DFT results

La-Mg-Cu-Ga compound LaMgCu₂Ga₂ (space group No. 164) by r²SCAN → bare Drude plasma energy 4.79 eV, minimum unscreened ħω_p over polarizations 3.69 eV, ħω of the lowest plasmon 13.14 eV, negative of the ratio of the real to the imaginary part of the permittivity at 633 nm 0.13, solar absorptivity of the opaque material 40 %, VLT (10 nm film) 30 %